Simulation summary

- monoclinic RhTiSi (space group P21/m): r²SCAN Drude plasma frequency 2.68 eV, root-mean-square Fermi velocity 2.60 ×10⁵ m/s, resistivity–mean free path product (ρλ) 19.4 ×10⁻¹⁶ Ω m², smallest principal plasma frequency 1.37 eV, largest principal plasma frequency 4.09 eV, best-axis ρλ 9.23 ×10⁻¹⁶ Ω m²
- rhombohedral Sn2Cu9Sc (space group R-3m): r²SCAN Drude plasma frequency 4.20 eV, root-mean-square Fermi velocity 4.34 ×10⁵ m/s, resistivity–mean free path product (ρλ) 13.2 ×10⁻¹⁶ Ω m², smallest principal plasma frequency 4.09 eV, largest principal plasma frequency 4.26 eV, best-axis ρλ 13.1 ×10⁻¹⁶ Ω m²
- cubic Ni4MgNdH7 (space group F-43m): r²SCAN Drude plasma frequency 1.89 eV, root-mean-square Fermi velocity 1.81 ×10⁵ m/s, resistivity–mean free path product (ρλ) 26.4 ×10⁻¹⁶ Ω m²
- Zr4GaSb (space group P4/mcc): r²SCAN Drude plasma frequency 2.93 eV, root-mean-square Fermi velocity 3.83 ×10⁵ m/s, resistivity–mean free path product (ρλ) 24.1 ×10⁻¹⁶ Ω m², smallest principal plasma frequency 2.43 eV, largest principal plasma frequency 3.73 eV, best-axis ρλ 16.6 ×10⁻¹⁶ Ω m²
- NiRhSi2 (space group P4mm): r²SCAN Drude plasma frequency 4.73 eV, root-mean-square Fermi velocity 5.98 ×10⁵ m/s, resistivity–mean free path product (ρλ) 13.6 ×10⁻¹⁶ Ω m², smallest principal plasma frequency 4.51 eV, largest principal plasma frequency 5.14 eV, best-axis ρλ 12.6 ×10⁻¹⁶ Ω m²
- orthorhombic Sn4PtPdLa2 (space group Amm2): r²SCAN Drude plasma frequency 3.97 eV, root-mean-square Fermi velocity 6.04 ×10⁵ m/s, resistivity–mean free path product (ρλ) 20.0 ×10⁻¹⁶ Ω m², smallest principal plasma frequency 2.91 eV, largest principal plasma frequency 4.48 eV, best-axis ρλ 16.5 ×10⁻¹⁶ Ω m²
- tetragonal Pt3MnTi2 (space group P4/mmm): r²SCAN Drude plasma frequency 3.81 eV, root-mean-square Fermi velocity 4.51 ×10⁵ m/s, resistivity–mean free path product (ρλ) 16.7 ×10⁻¹⁶ Ω m², smallest principal plasma frequency 3.12 eV, largest principal plasma frequency 4.11 eV, best-axis ρλ 14.7 ×10⁻¹⁶ Ω m²
- cubic AlWVTi (space group F-43m): r²SCAN Drude plasma frequency 2.24 eV, root-mean-square Fermi velocity 3.18 ×10⁵ m/s, resistivity–mean free path product (ρλ) 32.7 ×10⁻¹⁶ Ω m², spin polarization P of the electric current 8 %
- monoclinic RhCoSr2O6 (space group C2/m): r²SCAN+U Drude plasma frequency 1.89 eV, root-mean-square Fermi velocity 2.70 ×10⁵ m/s, resistivity–mean free path product (ρλ) 40.2 ×10⁻¹⁶ Ω m², smallest principal plasma frequency 1.74 eV, largest principal plasma frequency 2.08 eV, best-axis ρλ 32.5 ×10⁻¹⁶ Ω m²
- tetragonal In7Ir2La (space group I4/mmm): r²SCAN Drude plasma frequency 4.56 eV, root-mean-square Fermi velocity 6.00 ×10⁵ m/s, resistivity–mean free path product (ρλ) 15.4 ×10⁻¹⁶ Ω m², smallest principal plasma frequency 3.83 eV, largest principal plasma frequency 4.89 eV, best-axis ρλ 13.6 ×10⁻¹⁶ Ω m²
- monoclinic PdRhLa2 (space group C2/m): r²SCAN Drude plasma frequency 4.10 eV, root-mean-square Fermi velocity 5.12 ×10⁵ m/s, resistivity–mean free path product (ρλ) 15.8 ×10⁻¹⁶ Ω m², smallest principal plasma frequency 3.69 eV, largest principal plasma frequency 4.52 eV, best-axis ρλ 13.1 ×10⁻¹⁶ Ω m²
- cubic RhCo3 (space group Pm-3m): r²SCAN Drude plasma frequency 7.00 eV, root-mean-square Fermi velocity 5.22 ×10⁵ m/s, resistivity–mean free path product (ρλ) 6.28 ×10⁻¹⁶ Ω m², spin polarization P of the electric current 24 %
- tetragonal Al4Co5Hf (space group P4/mmm): r²SCAN Drude plasma frequency 3.13 eV, root-mean-square Fermi velocity 4.32 ×10⁵ m/s, resistivity–mean free path product (ρλ) 23.9 ×10⁻¹⁶ Ω m², smallest principal plasma frequency 2.87 eV, largest principal plasma frequency 3.25 eV, best-axis ρλ 21.8 ×10⁻¹⁶ Ω m²
- orthorhombic Ni4Y3Ge2Si2 (space group Immm): r²SCAN Drude plasma frequency 2.81 eV, root-mean-square Fermi velocity 3.39 ×10⁵ m/s, resistivity–mean free path product (ρλ) 22.6 ×10⁻¹⁶ Ω m², smallest principal plasma frequency 2.19 eV, largest principal plasma frequency 3.34 eV, best-axis ρλ 17.2 ×10⁻¹⁶ Ω m²
- MgRh3(SO4)6 (space group R3): r²SCAN Drude plasma frequency 0.35 eV, root-mean-square Fermi velocity 0.40 ×10⁵ m/s, resistivity–mean free path product (ρλ) 178 ×10⁻¹⁶ Ω m², smallest principal plasma frequency 0.32 eV, largest principal plasma frequency 0.36 eV, best-axis ρλ 166 ×10⁻¹⁶ Ω m²
- tetragonal Zr2Hf2O (space group P4/mmm): r²SCAN Drude plasma frequency 4.59 eV, root-mean-square Fermi velocity 4.75 ×10⁵ m/s, resistivity–mean free path product (ρλ) 11.4 ×10⁻¹⁶ Ω m², smallest principal plasma frequency 4.51 eV, largest principal plasma frequency 4.62 eV, best-axis ρλ 11.3 ×10⁻¹⁶ Ω m²